TASK run on near-interface H-decorated C_Si defect in the polar-face SiO2/4H-SiC stack, in the 4H-SiC, 3.2 Å away from interface 1 with SiO2, Si face (0001) (remark: one site in one model; the passivant doesn't stay bonded at the defect; the same calculation in HSE06 missed its lab check) finished: thermodynamic transition level ε(+1/0) relative to the 4H-SiC valence band maximum = 1.23 eV, thermodynamic transition level ε(0/-1) relative to the 4H-SiC valence band maximum = 1.96 eV
HSE06-D3(BJ)//r²SCAN+rVV10 run on H/Si(100)-(2×1) at one H per dimer atom, reaction Si-H* + Hf(MeCp)2Me(OMe) → Si-Hf(MeCp)2(OMe)* + CH4 (Hf(MeCp)2Me(OMe) = methoxo(methyl)bis(methylcyclopentadienyl)hafnium), 1.18 nm² supercell (remark: not checked against measurements) finished: net reaction energy with reactants and products at infinite separation = -1.37 eV
DFT (LDA) run on wurtzite AlN with Zn on 33.3% of the cation sites and Ta on 16.7% of the cation sites, stress-free, one quasi-random Al24Zn16Ta8N48 cell (remark: the same calculation in r2SCAN+rVV10 missed its lab check) finished: ε∞ perpendicular to c = 6.17, ε∞ parallel to c = 6.74
DFT-PBEsol run on polar orthorhombic (Pca21) ZrO2 with Ce on 6.25% of the cation sites, biaxially strained (-3%) (111) film, single Zr30Ce2O64 SQS, coherent polarization reversal through the tetragonal structure (remark: not checked against measurements) finished: ΔEsw (switching barrier) = 24.0 meV per formula unit, ΔE(reversed − initial), same dopant site occupancy = 10.1 meV per formula unit, Ps = ΔP/2 along the c axis = 56.4 μC/cm²
DFT-r2SCAN run on +2 charged peroxide defect (self-trapped holes) in amorphous InGaZnO4, charge +2, as a peroxide ion, with O bonded to Zn at 2.03 Å, Zn at 2.28 Å, In at 2.65 Å, and O bonded to Ga at 2.08 Å, Zn at 2.10 Å, In at 2.21 Å (remark: a learned potential made the glass; the holes would rather be in the valence band) finished: interatomic distance in the O–O bond = 1.491 Å, ω_max of the defect (harmonic, host fixed) = 849 cm^-1, average Bader charge of those O atoms = -0.71 e
r²SCAN+rVV10 run on hydrogenated amorphous silicon carbide (SiC:H) with 42% H (modelled as Si40C44H60), one Ne atom, at one cell's bottleneck, centred 1.71 Å from the nearest atom of the undisturbed glass, closest contact Ne to H 1.93 Å, at the transition state (remark: the glass is a bond-switching model) finished: harmonic vibrational frequency of the guest's highest mode with the glass atoms frozen = 260 cm^-1, 2nd highest harmonic frequency from the guest-only partial Hessian = 200 cm^-1
ωB97M-V//ωB97X-D3(BJ) run on insertion SiH2I2(g) + SiCl2(g) → SiHCl2SiHI2(g) finished: enthalpy change from reactants to products at 298 K = -131.0 kJ mol⁻¹, reaction free energy ΔG at 100 °C and 1 bar = -67.5 kJ mol⁻¹, reaction free energy ΔG at 200 °C and 1 bar = -49.4 kJ mol⁻¹, reaction free energy ΔG at 300 °C and 1 bar = -31.3 kJ mol⁻¹, reaction free energy ΔG at 400 °C and 1 bar = -13.2 kJ mol⁻¹
r²SCAN+rVV10//rev-vdW-DF2 run on the reaction CH2NH* → CH2N* + H* on Si-terminated NbSi2(10-12) (remark: not checked against measurements; the surface itself rearranges) finished: ΔrE for separately adsorbed species = -0.38 eV
r²SCAN+rVV10 run on bare Ir(111), S atom (in OS; bonded to O, and to 2 Ir of the surface) of reacted SOCl2 (split into OS (on Ir) and 2 × Cl (on Ir)), coverage 0.98 per nm² (remark: other products may be lower) finished: interatomic distance between bonded S and O atoms = 1.59 Å, min. S-Ir bond length (to surface) = 2.28 Å, distance from S to the farthest surface Ir atom bonded to it = 2.29 Å, vertical distance above the highest heavy atom of the adsorbate-free surface = 1.9 Å
DFT-PBEsol run on polar orthorhombic (Pca21) ZrO2 with Zn on 3.12% of the cation sites and compensating vacancies on 1.56% of the O sites, (111) film at -2% biaxial strain, one quasi-random Zr31ZnO63 cell (remark: not checked against measurements) finished: mean static dielectric constant at fixed strain = 25.6, out-of-plane static dielectric constant at fixed strain = 26.9, average high-frequency dielectric constant ε∞ = 5.47, εaa(0) at fixed strain, a being the long axis = 21.4, constant-strain static dielectric constant, b-axis component = 26.5, polar-axis (c) static dielectric constant, strain-clamped = 28.7
r²SCAN ΔSCF on r²SCAN+rVV10 geometries run on clean monoclinic ZrO2(-111) slab, surface Zr atom (bonded to 5 O, and to F of the adsorbate; 1.0 Å below the adsorbate-free surface's top heavy atom) beside reacted NF3 (split into NO (with O from the slab, with no bond to the surface) and 3 × F (on Zr)), at a coverage of 0.75/nm² (remark: its lab check passed, but had no case like this; its calibration, in a metal, may not carry over; other products may be lower; less sure for a transition metal in a compound) finished: zirconium 3d5/2 ionisation energy referred to the adsorbate-free surface's vacuum level after calibration against a single measured line = 187.12 eV
scalar-relativistic LDA run on isolated neutral Re–Pb diatomic system, head-on approach along the lowest potential curve found, at the stated c.m. energy (remark: not checked against measurements) finished: closest-approach distance at 300 eV = 1.034 Å, closest-approach distance at 1000 eV = 0.787 Å, closest-approach distance at 3000 eV = 0.594 Å
optB88-vdW//r²SCAN+rVV10 run on clean (0001) facet of Ru, reaction Hf(NMe2)4 → C8H23HfN4* + H* (by C-H scission; Hf(NMe2)4 = tetrakis(dimethylamido)hafnium) at a full inhibitor layer of CF3COOH (bound by CF3COOH → C2O2F3* + ½ H2; 6.3 per nm²), less one molecule per cell,, 1.57 nm² supercell (remark: not checked against measurements; the adsorbed precursor is ionized, so this holds only at about one per cell) finished: activation barrier relative to the adsorbed state = 1.25 eV
RPBE on r²SCAN geometries run on IrAl in Pm-3m, Co on Ir's site at the antiphase boundary on (110), with a shift of 1/2[1-11], after sliding sideways from the ideal structure (remark: not checked against measurements; the reference site may not be converged; this method finds another magnetic state) finished: segregation energy at the site closest to the fault plane (negative = bound) = 0.205 eV, E_seg at the most stable site near the fault, negative for binding = 0.190 eV
DD-r²SCAN run on 4H-SiC, fluorine-for-carbon substitution neighboring a silicon monovacancy, lowest-energy configuration for each charge state (remark: not checked against measurements) finished: relaxation volume for q = -1, EF at the VBM = 4.3 Å^3, relaxation volume for q = -1, EF at the CBM = 3.8 Å^3, dΔE_f/dε for (001) in-plane biaxial strain (positive in tension), q = -1, εF = 0 at the VBM = -61 meV/%, lowest slope of formation energy vs. tensile strain among defect orientations, uniaxial stress along [100], charge -1, Fermi level at the valence band maximum = -26 meV/%, max. dE_f/dε over orientations (uniaxial stress ∥ [100], tensile ε > 0, q = -1, EF = E_VBM) = -22 meV/%
DFT-PBEsol run on Ge(100)-(2×1), with one OH and one H on each dimer, and every OH on the same side of the row, band of the Ge-H stretch of GeH bonded to three Ge (one mode per cell) at the reacting site before the step O-H* + MoO2Cl2 → O-MoO2Cl* + HCl, 1.3 nm² cell (remark: not checked against measurements) finished: out-of-plane IR intensity per cell = 16 km/mol
RPBE//r²SCAN+rVV10 run on fluorine-terminated bixbyite-type Y2O3(111) with a F surface density of 3.1 nm⁻², reaction Y(hfac)* + F* + Hhfac(g) → Y(hfac)2* + HF(g) at a top Y atom (originally bonded to 3 O and 3 F), 1.94 nm² surface cell (remark: not checked against measurements; a state may be metastable) finished: energy of reaction for ligand uptake = 1.02 eV
DFT-HSE06 run on an N vacancy near the interface of Si3N4 on the polar faces of Al0.25Ga0.75N, 3.4 Å into the amorphous Si3N4 from interface 1, the metal face, (0001), of Al0.25Ga0.75N against Si3N4, at a site bonded to 3 Si, Fermi level at the VBM of Al0.25Ga0.75N, against N2 molecules (remark: one site in one model; includes a wider rearrangement of the stack; not checked against measurements) finished: E_f (q = 0) = 5.39 eV, E_f (q = -1) = 8.37 eV
PBEsol on HSE06 geometries run on tetragonal SrTiO3 in I4/mcm, titanium monovacancy, charge -3, spin 1/2, about C1 symmetry, nucleus: Sr with 12 O at 2.60 to 3.05 Å, 3.05 Å from the atom with the most spin, mean of 2 alike (remark: this charge is never the stable one; some of the distortion may be the host's own; the isotropic part lacks core polarization) finished: isotropic ⁸⁷Sr hyperfine coupling constant = 0.93 MHz, ⁸⁷Sr anisotropic hyperfine coupling b (A∥ = a + 2b) = -0.12 MHz
transition-state theory on HSE06-D3(BJ)//r²SCAN+rVV10 run on a-SiO2 with an OH site density of 4.1 sites/nm², reaction Ru(C6H6)(chd) → Ru(C6H6)* + chd (Ru(C6H6)(chd) = (benzene)(1,3-cyclohexadiene)ruthenium) at a full inhibitor layer of bis(dimethylamino)dimethylsilane (bound by SiMe2(NMe2)2 + H* → SiC4H12N* + C2H7N; 2.1 per nm²), at a gas pressure of 10 Pa, in a 1.45 nm² simulation cell (remark: not checked against measurements; from a constrained structure, not a true saddle; includes a rearrangement of the surface; one patch of a glass that a learned potential made; the constraint may raise the top; the products lie above the transition state; the slab has a lower form; with estimated vibrations) finished: log₁₀ of the net reaction rate per surface site (s⁻¹) at 150 °C, side reactions ignored = -38.0, log₁₀ of the net reaction rate per surface site (s⁻¹) at 250 °C, side reactions ignored = -30.0, log₁₀ of the net reaction rate per surface site (s⁻¹) at 350 °C, side reactions ignored = -24.9
ωB97M-V without VV10//ωB97X-D3(BJ) run on gaseous Bi(NH2)3, name: triamidobismuth finished: permanent dipole moment = 2.82 D
DFT-r2SCAN run on m-HfO2, interstitial boron atom, net spin moment: 0 μB for charge +3, 1 μB for charge +2, metastable defect configuration for charge +3 (remark: one charge is never the lowest (negative U); the carrier changes its orbital on the way; from an extrapolated curve; such barriers missed their lab check, and real ones can be far lower) finished: classical thermal barrier for electron capture from the 1D configuration-coordinate model, starting charge state +3 = 0.05 eV, Marcus-theory energy barrier to electron capture, initial charge +3 = 0.05 eV
B3LYP-D4/C-PCM with no outer waters run on water-solvated [Cu(HS)(H2O)] complex, linear, singlet; ligand, in any protonation state: sulfide finished: bond length from Cu to HS = 2.159 Å, Cu–O(H2O) bond length = 1.956 Å
DFT-r2SCAN run on amorphous In-Zn oxide (In:Zn = 1:3), Zn atom (bonded to 5 O; 3.64 Å from the defect) at an O vacancy holding one H (charge +1; as H on metal; the missing O was bonded to 1 In and 3 Zn; nearest metals Zn at 1.9 Å, Zn at 2.0 Å, In at 2.3 Å, Zn at 2.4 Å and Zn at 3.1 Å) (remark: not checked against measurements; a learned potential made the glass; without the cell's charged background, about 0.2 eV higher per unit of positive charge; with the core hole its sign may differ) finished: initial-state Zn 1s core-level binding energy shift relative to the Zn average in the defect-free film = -0.21 eV, Zn 1s BE shift (initial state only, same atom, defective minus pristine) = 0.01 eV
transition-state theory on HSE06-D3(BJ)//r²SCAN+rVV10 run on a-Al2O3 with an OH site density of 7.2 sites/nm², acetylacetone (enol) adsorbed, 1.11 nm² supercell (remark: not checked against measurements; one patch of a glass that a learned potential made; the slab has a lower form) finished: Arrhenius Ea for molecular desorption at 250 °C = 1.27 eV, common logarithm of k_des in s⁻¹ for the molecularly adsorbed species leaving intact at 150 °C = 3.7, common logarithm of k_des in s⁻¹ for the molecularly adsorbed species leaving intact at 250 °C = 6.6, common logarithm of k_des in s⁻¹ for the molecularly adsorbed species leaving intact at 350 °C = 8.5, common logarithm of k_des in s⁻¹ for the molecularly adsorbed species leaving intact at 450 °C = 9.9
HISS run on Si2=N• dangling bond near the Si3N4/Si(001) interface, 3.0 Å into the amorphous Si3N4 from interface 1, total charge 0, reaction: N• + H2 → N-H + H (remark: one path at one site in one model; the released atom ends up bonded, not free; an end point may not be fully relaxed; the path dips below its end; not checked against measurements) finished: final-state energy relative to the isolated neutral dangling bond and gas-phase H2 = -0.56 eV
DFT-HSE06 run on wurtzite InN in P63mc, interstitial Al finished: Al–N nearest-neighbour bond length for charge +3 = 1.87 Å
DFT-HSE06 run on N vacancy near the Si3N4/polar-GaN interfaces, interface 2, GaN (000-1) (N face)/amorphous Si3N4, d = 4.0 Å into the Si3N4, site bonded to 3 Si atoms (remark: one site in one model; a metastable level; the defect moves or rebonds away from this site; this method missed its lab check) finished: 0/-1 CTL relative to the GaN VBM = 2.60 eV, conduction band minimum of GaN minus the (0/-1) charge transition level = 0.61 eV, Fermi level above the amorphous Si3N4 VBM at which charge states 0 and -1 have equal formation energy = 2.20 eV, EC − Et (0/-1, a-Si3N4) = 2.24 eV
LAK on r²SCAN geometries run on Ga-Zn-O in the amorphous phase (Ga:Zn at. ratio 1:1), O atom (bonded to 1 Ga and 2 Zn; 3.76 Å from the defect) at an O vacancy (charge 0; the missing O was bonded to 1 Ga and 2 Zn; nearest metals Ga at 1.4 Å, Zn at 1.6 Å, Zn at 2.2 Å, Ga at 3.1 Å and Ga at 3.5 Å) (remark: such values missed their lab check; a learned potential made the glass) finished: ¹⁷O C_Q = 4.27 MHz
r²SCAN with spin–orbit coupling run on Ti2InC MAX phase (remark: not checked against measurements) finished: G/A (ballistic) across (0001) = 0.140 ×10¹⁵ S/m², G/A (ballistic) across (10-10) = 0.465 ×10¹⁵ S/m², G/A (ballistic) across (11-20) = 0.436 ×10¹⁵ S/m², G/A (ballistic) across (10-11) = 0.460 ×10¹⁵ S/m², average Sharvin conductance per unit area over all plane orientations = 0.378 ×10¹⁵ S/m²
ωB97M-V//PBE0-D3(BJ) run on gas-phase reaction ZrCp2Me2 + HF → ZrCp2MeF + CH4 (remark: not checked against measurements; the reactants first form a complex; the barrier from the reactants' complex may be much higher) finished: ΔH^‡ at 298 K for one step, referenced to isolated reactants = -8.7 kJ mol⁻¹, activation Gibbs energy ΔG‡ at 298 K and 1 bar for a single step, with separated reactants as the zero of energy = 36 kJ mol⁻¹, activation Gibbs energy ΔG‡ at 500 K and 1 bar for a single step, with separated reactants as the zero of energy = 67 kJ mol⁻¹, activation Gibbs energy ΔG‡ at 700 K and 1 bar for a single step, with separated reactants as the zero of energy = 98 kJ mol⁻¹
one-shot HSE06 on r²SCAN+rVV10 orbitals and geometries run on unsupported 6-cation-layer (001) slab cleaved from ferroelectric o-ZrO2 (Pca21), polarization along c, 1×2 surface cell, positive and negative polar surfaces bearing 2 OH⁻ and 2 H⁺ respectively, Al-doped (2 on Zr sites, with 1 O vacancy, per 53 Å² cell), dopants in the surface cation layer on the negative side (remark: not checked against measurements; includes a lasting rearrangement of the host; sensitive to the arrangement of H; the k-mesh can miss a band edge) finished: ionization energy I at the face with positive polarization charge = 7.49 eV, ionisation energy I of the surface with negative bound charge = 7.60 eV, P+ surface electron affinity = 2.21 eV, electron affinity χ of the negatively poled surface = 2.32 eV, calculated band gap (counting any surface states) = 5.27 eV